Crystal; Space group; Case; Functional; Remark; Result
In4GaP3As2; Imm2; -; HSE06; -; calculated direct gap Eg,dir 0.989 eV
Mg4Pt2GaSi; P-6m2; neutral gallium-on-magnesium antisite defect (next to 3 Ga, 4 Mg and 4 Pt), 32-atom cell; r²SCAN; -; mean density of states in a window of roughly ±0.4 eV centred on EF 0.190 states/eV per atom
AuCu4Zn4; I4/mmm; -; WC; -; mean density of states in a window of roughly ±0.4 eV centred on EF 0.281 states/eV per atom
HgZnSe2; -; (100) slab, about 11 Å thick ({10-10} on the underlying hexagonal axes), with S for the outermost Se; HSEsol; -; IP 6.25 eV
KMgAgS2; P2/c; neutral xenon interstitial, 40-atom cell, from the pure elements; PBEsol; -; E_form 1.78 eV
Sc3GeTe2; Fddd; (0 0 1) surface plane, 18.0 Å film; r²SCAN; -; mean density of states in a window of roughly ±0.2 eV centred on EF 0.447 states/eV per atom
Nb2MoCo; Fm-3m; (1 1 0) surface plane, 8.8 Å film; HISS; doubtful: it includes the strain energy of another functional's geometry; surface formation energy 2.75 J m-2
Hf3CoGe2; Pnma; (1 0 0) surface plane, 10.5 Å film; optB88-vdW; doubtful: it includes the strain energy of another functional's geometry; surface formation energy 1.88 J m-2
Ga2Al5N7; C2/m; (0 0 1) surface plane, 12.8 Å film; r2SCAN+D3(BJ)+SOC; -; surface formation energy 2.09 J m-2
HfTiSe4; C2/m; sheet, 1 layer; HSE12; doubtful: this k-mesh is coarse for a metal; CBM depth below vacuum 5.05 eV
Ag2ZnSnS3Te; P1; Bi substituting for Te, 1 in 5; PBEsol; -; energy of substitution 0.94 eV
NiAl2O4; I41/amd; chromium substituting for aluminum, 1 in 8; PBEsol; doubtful: the smearing may have much effect on the result; total spin moment per cell 10.91 μ_B
Ti3Co2Ru2Al; C2/m; -; PBEsol+DMFT; -; "maximum long-time d-shell magnetic moment in the paramagnetic phase 0.383 μ_B; maximum short-time (τ = 0) d-shell moment 1.570 μ_B; mass enhancement factor 1.500"
HgCd2; I4/mmm; (0 0 1) surface plane, 4.3 Å film; LDA; doubtful: it includes the strain energy of another functional's geometry; surface formation energy 0.92 J m-2
Hf8SbAs3; Amm2; -; PBEsol; -; mean atomic volume 19.4 Å³/atom
PdIn; P213; (0 0 1) surface plane, 5.2 Å film; LDA; doubtful; mean density of states in a window of roughly ±0.2 eV centred on EF 0.567 states/eV per atom
Ir4Sb3AsTe4; P1; -; r²SCAN; -; mean atomic volume 21.8 Å³/atom
YFe3Ni2; P6/mmm; -; r²SCAN; -; "unit-cell edge length a 4.938 Å; cell parameter along the c axis 4.079 Å"
MgNi5P2; Immm; (0 1 0) surface plane, 9.6 Å film; r²SCAN; -; calculated band-gap energy 0.00 eV
LiCoPO4; C2/c; neutral O vacancy (3-fold site), 42-atom cell, from the pure elements; r2SCAN+rVV10; -; E_form 4.93 eV
MgCdZn2Te4; P3m1; -; HSE06; -; "calculated direct gap Eg,dir 2.002 eV; directionally averaged hole effective mass (harmonic mean) 0.321 mₑ"
Rb3ScF6; Fm-3m; -; MS0; -; mean atomic volume 20.2 Å³/atom
Hf2FeIn; P4/mmm; (110) surface, 10.7 Å film; r²SCAN; -; "mean nearest-neighbor separation 2.709 Å; slab thickness between the outermost nuclei 8.835 Å; shortest interatomic contact 2.500 Å"
AuCoF6; P-1; -; rVV10; without LO-TO splitting; highest-frequency Γ mode without LO–TO splitting 643 1/cm
MgPd3Au3; P63/m; (10-11) surface, 7.6 Å film; HSE06; -; mean density of states in a window of roughly ±0.2 eV centred on EF 0.216 states/eV per atom
InGaLu2O6; C2/m; -; PBEsol; -; "G_VRH 84.99 GPa; Young's modulus (Voigt–Reuss–Hill average) 222.1 GPa; maximum phonon frequency at Γ (simulation cell) 641.6 1/cm; ΔE_mix vs. Cmcm GaLuO3 and Cmcm InLuO3 11.72 meV atom⁻¹; Poisson's ratio (Hill) 0.306; longitudinal sound velocity vl (polycrystalline) 5.716 km/s"
Co2AlSi2; P-3m1; gallium substituting for cobalt, 1 in 12; AM05; -; mean density of states in a window of roughly ±0.4 eV centred on EF 0.246 states/eV per atom
MgPd2Ga; Fm-3m; (1 1 0) surface plane, 4.4 Å film; PBEsol; -; work function 4.10 eV
CaRhBi2; P4/nmm; -; PBEsol; -; mean density of states in a window of roughly ±0.2 eV centred on EF 0.681 states/eV per atom
Zr8NO2; P-3m1; (10-10) surface, 5.8 Å film; PBEsol; -; calculated band-gap energy 0.00 eV
Ni3Cu3S8; R-3m; neutral copper-on-nickel antisite defect, 28-atom cell; PBEsol; -; mean density of states in a window of roughly ±0.4 eV centred on EF 0.655 states/eV per atom
MoSTe; Imm2; -; r2SCAN+rVV10; -; "unit-cell edge length a 3.352 Å; lattice parameter b 27.82 Å; cell parameter along the c axis 5.760 Å; ρ 6.322 g/cm3; mean nearest-neighbor separation 2.506 Å; mean interlayer spacing ⟨d⟩ 6.955 Å"